Computed values

Q: What does HSE06 + Boltzmann transport with a constant mean free path give for TaMo<sub>2</sub>B<sub>2</sub> (space group P4/mbm, tetragonal) (cell and coordinates from the r²SCAN meta-GGA) (remark: the same calculation in r2SCAN missed its lab check)?
A: The ordinary low-field Hall coefficient R<sub>H</sub> for B ∥ a at 295 K (negative for electrons) is -1.91 ×10⁻¹⁰ m³/C, the normal Hall coefficient at 295 K in a weak magnetic field parallel to c (negative for n-type conduction) is -2.64 ×10⁻¹⁰ m³/C and the low-field ordinary Hall constant at 295 K, averaged over field directions (positive if hole-like) is -2.15 ×10⁻¹⁰ m³/C.

Q: What does PBEsol (partly with r²SCAN force constants) + T-matrix and Boltzmann transport give for a Mg<sub>In</sub> center in bixbyite indium(III) oxide (C2 site of the In sublattice, net charge +1, 1x10^20 defects per cm^3, ignoring scattering by free electrons and holes) (remark: the same calculation in r2SCAN missed its lab check on dopants that give free carriers; the defect's scattering is probably a little low)?
A: The avg. phonon-defect scattering rate (ΔIFC only, f = 0.5 THz) is 0.057 ns⁻¹, the avg. phonon-defect scattering rate (ΔIFC only, f = 1 THz) is 0.91 ns⁻¹, the avg. phonon-defect scattering rate (ΔIFC only, f = 1.5 THz) is 5.1 ns⁻¹, the avg. phonon-defect scattering rate (ΔIFC only, f = 2 THz) is 21 ns⁻¹, the avg. phonon-defect scattering rate (ΔIFC only, f = 3 THz) is 66 ns⁻¹ and the avg. phonon-defect scattering rate (ΔIFC only, f = 4 THz) is 70 ns⁻¹.

Task: estimate the r²SCAN-D4//ωB97X-D3(BJ) result for gaseous [AlF3]2 (name: aluminium trifluoride dimer).
Answer: adiabatic ionization energy (AIE) 13.18 eV

Q: What does RPA@PBEsol//r²SCAN+rVV10 give for AlMe3 adsorbed on hydroxylated bixbyite Y2O3(111), with 3.1 bridging OH per nm² (coverage 0.52 × 10¹⁴ cm⁻², molecular state) (remark: not checked against measurements; counts from the monomer, though the vapour can be largely dimers)?
A: The energy of adsorption, negative when adsorption is favorable is -2.46 eV.

Task: estimate the PBE0-D3(BJ) result for the gas-phase reaction SiH2I2 + HF → SiH2FI + HI.
Answer: modulus of the imaginary harmonic frequency of the transition structure 217 cm-1, F-H distance of the breaking bond at the TS 1.015 Å, Si-I distance of the breaking bond at the TS 2.785 Å, d(I-H) of the forming bond in the transition state 2.083 Å and d(Si-F) of the forming bond in the transition state 1.946 Å

Task: estimate the PBEsol on r²SCAN geometries result for a Co<sub>Ta</sub> center in Ta<sub>4</sub>N<sub>5</sub> (space group I4/m, tetragonal) (rich limits from the elemental reference phases or the onset of spontaneous vacancy formation, neglecting secondary compound phases) (remark: not checked against measurements).
Answer: Co impurity formation energy in the Ta-rich limit, referenced to bulk Co 3.54 eV and Co impurity formation energy in the N-rich limit, referenced to bulk Co 0.71 eV

Q: What does r2SCAN meta-GGA give for P at the coherent interface of Rh(111) with Ru(0001) (one solute atom per 0.75 nm², matched at 1:1 surface cells, rotated by 0°, Ru strained by -0.6% and -0.6%) (remark: this method missed its lab check; an idealized interface, with no sites tried inside the Ru; the host has moments that may be an artifact; the conductor would break within itself first)?
A: The Rice-Wang strengthening energy per solute atom (positive = strengthening, negative = embrittling), solute remaining on the Rh surface is -1.85 eV and the ΔW<sub>sep</sub> (solute on the Rh fracture surface) is -0.39 J m⁻².

Q: What does LAK on r²SCAN geometries give for a Ga atom (bonded to 4 O at 1.82 to 1.92 Å) in low-density amorphous InGaZnO<sub>4</sub> (5.24 g/cm³) (pristine structure from quench run 4) (remark: such values missed their lab check; a learned potential made the glass)?
A: The nuclear quadrupole coupling constant C_Q of ⁷¹Ga is 21.4 MHz.

Task: estimate the r2SCAN meta-GGA result for an O atom (bonded to 4 In; 2.76 Å from the defect) at an O vacancy holding two H (charge +2; as one H on metal and a hydroxyl; the missing O was bonded to 4 In; nearest metals In at 2.1 Å, In at 2.2 Å, In at 2.3 Å, In at 2.3 Å and In at 3.4 Å) in amorphous In-Ga-Zn-O (In:Ga:Zn = 10:1:1) (remark: such values missed their lab check; a learned potential made the glass).
Answer: ¹⁷O C_Q -2.84 MHz and quadrupolar asymmetry 0.46

Task: estimate the ωB97M-V//ωB97X-D3(BJ) result for gaseous InCl2(NSi2H6) (name: dichloro(disilylamido)indium).
Answer: change in anion energy upon geometry optimization from the neutral structure -1.48 eV

Q: What does PBEsol on rescaled r²SCAN geometries give for a freestanding NW (wire axis ∥ [100], D = 1.19 nm) of titanium mononitride (space group Fm-3m, cubic) (50 atoms/cell, cell formula Ti<sub>25</sub>N<sub>25</sub>) (remark: this method missed its lab check on elements' work functions)?
A: The electron work function is 2.91 eV.

Task: estimate the RPBE on r²SCAN+rVV10 geometries result for a shorted capacitor of polar (Pca21) Hf0.5Zr0.5O2 (111) between Ru(0001) electrodes (6 cation planes thick, ordered alloy, hcp Ru strained to fit the film, abrupt single-domain model, polarization counted from cubic fluorite, with 1 O added for each outermost cation at its top interface, polarized away from the top interface) (remark: not checked against measurements; includes any change in the interface's reconstruction).
Answer: relative formation energy ΔE<sub>f</sub> (stoichiometric interface as zero, O<sub>2</sub> reservoir at 0 K, uncorrected) -1.81 eV per O added

Task: estimate the PBE0-D3(BJ)//ωB97X-D3(BJ) result for the gas-phase dissociative ionization e⁻ + ZnCl2(py) → ZnCl2 + pyridine⁺ + 2 e⁻ (py: pyridine) (remark: not checked against measurements).
Answer: thermochemical threshold E<sub>th</sub>(0 K) 10.05 eV

Task: estimate the HSE06 on r²SCAN geometries result for the (111) intrinsic stacking fault in cadmium telluride (space group F-43m, cubic) (ε<sub>∥</sub> = +2% (biaxial, in-plane, tension positive), repeat distance 52 Å) (remark: not checked against measurements; a shift away from the gap comes only from the repetition).
Answer: calculated bandgap narrowing -0.013 eV, valence-band offset relative to the perfect crystal (positive when the edge is higher) -0.006 eV and conduction band minimum relative to that of the pristine bulk 0.007 eV

Task: estimate the r²SCAN-D4//ωB97X-D3(BJ) result for the W(CO)<sub>4</sub>(NH<sub>3</sub>)⁻ + CO⁺ ion-pair channel of gas-phase W(CO)<sub>5</sub>(NH<sub>3</sub>) under electron impact (remark: not checked against measurements).
Answer: thermochemical threshold E<sub>th</sub>(0 K) 14.36 eV

Q: What does r2SCAN meta-GGA give for interstitial boron at a coherent (111) twin boundary in iridium (space group Fm-3m, cubic)?
A: The QTAIM charge of B at the energetically most favorable site in the fault is 0.34 e, the nearest-neighbor distance of B at the most stable fault site is 2.042 Å, the Q<sub>Bader</sub>(B), far from the fault is 0.39 e, the distance between B and its closest neighboring atom, far from the fault is 2.055 Å and the defect relaxation volume away from the fault, in the bulk-like region is 8.7 Å^3.